DFT (r2SCAN) run on CaIn2Ga2 (space group I4/mmm, no. 139), neutral In vacancy (V_In), 25 atoms per supercell finished: electronic DOS in a window of about ±0.4 eV centered on the Fermi energy = 0.295 states/eV per atom
rSCAN run on PtSSe (space group P-3m1) finished: electronic DOS in a window of about ±0.4 eV centered on the Fermi energy = 0.116 states/eV per atom
DFT-PBEsol run on Sc4AgCu2Al (space group R-3m, no. 166) finished: electronic DOS in a window of about ±0.4 eV centered on the Fermi energy = 0.832 states/eV per atom
BLYP run on ordered ScSe0.2S0.8 (space group R-3m, no. 166), Te incorporated on the Se sublattice (Te_Se), site fraction 1/4 finished: electronic DOS in a window of about ±0.4 eV centered on the Fermi energy = 0.572 states/eV per atom
r²SCAN+SOC run on ZrNb2Si2C5 (space group P3m1), As substituting for C (next to 4 Nb), 1 in 20 finished: electronic DOS in a window of about ±0.4 eV centered on the Fermi energy = 0.238 states/eV per atom
DFT (LDA) run on Ta5Ti3C8 (space group R3m, no. 160) finished: electronic DOS in a window of about ±0.4 eV centered on the Fermi energy = 0.294 states/eV per atom
hybrid DFT (HSE06) run on MgZrCo (space group Cmcm) finished: electronic DOS in a window of about ±0.4 eV centered on the Fermi energy = 0.453 states/eV per atom
DFT (r2SCAN) run on CaAuCu4 (space group F-43m, no. 216) finished: electronic DOS in a window of about ±0.4 eV centered on the Fermi energy = 0.396 states/eV per atom
DFT (r2SCAN) run on In4Au3SnBi (space group P3m1, no. 156), Ge incorporated on the In sublattice (Ge_In) (site 4 of 4), site fraction 1/16 finished: electronic DOS in a window of about ±0.4 eV centered on the Fermi energy = 0.335 states/eV per atom
DFT (r2SCAN) run on LaRhPdGa2 (space group P4/nmm, no. 129), neutral Rh vacancy (V_Rh), 30 atoms per supercell finished: electronic DOS in a window of about ±0.4 eV centered on the Fermi energy = 0.530 states/eV per atom
SG4 run on ZrTi3V8N4 (space group I4mm) finished: electronic DOS in a window of about ±0.4 eV centered on the Fermi energy = 0.815 states/eV per atom, mixing energy relative to TiV2N and ZrV2N in the P4/nmm structure = 25.16 meV/atom
hybrid DFT (HSE06) run on A15 V3Sb (space group Pm-3n), Ga substituting for Sb, 1 in 8 finished: electronic DOS in a window of about ±0.4 eV centered on the Fermi energy = 0.496 states/eV per atom